First-principles data

[r2SCAN] 211 MAX phase Lu2SnC: share of sunlight that a flat surface absorbs = 47 %, plasmonic quality −ε1/ε2 at 800 nm = 0.00, reflectance at 800 nm = 55 %, transmittance of daylight through a film 10 nm thick = 36 %, contrast of the reflectance between polarisations at 800 nm = 17 points, ratio of the second-greatest to the greatest of the three principal plasma energies = 1